DFT results

crystal, space group, method, remark, result
tetragonal barium gallium nitride (BaGaN), P4/nmm, r2SCAN+rVV10, -, E_form -0.6 eV per atom
monoclinic uranium copper antimonide (UCuSb2), P2_1/m, DFT (r2SCAN), the magnetic order is undecided, highest magnetic moment on any atom 2.56 Bohr magnetons; net magnetization 0.33 T; magnitude of the spin polarization at the Fermi level 69 %